With PBE0, we obtain for Hf on Ge's site next to a vacancy of Ge in alpha-quartz GeO2 (space group P3121) (remark: Hf_Ge–v_Ge(-4) may not be converged; v_Ge(-4) may not be converged; v_Ge can rearrange into a lower defect) a binding energy Eb for Hf_Ge^0 + V_Ge^4- → (Hf_Ge-V_Ge)^4- (positive means attraction) of 1.47 eV. Calculations on V_Li in Ti6Li2O13 (space group C2/m, monoclinic) (at the defect's most favorable μ limit) with r²SCAN with HSE06 band edges yield a defect formation enthalpy with the Fermi energy at midgap of 0.77 eV. Calculations on a (110) slab of AlPtSi (space group F-43m, cubic) (terminated by a half layer of AlPtSi over AlPtSi) with DFT (r2SCAN) yield an isotropic surface stress f (tensile positive) of 0.4 N/m. With r²SCAN with HSE06 band edges, we obtain for vanadium at the copper position in Cu2SiSeS2 (space group Imm2, orthorhombic) (remark: further charges may be stable) a (2+/+) double donor level above the valence band of 0.15 eV and a (2+/+) double donor level below the conduction band of 1.11 eV.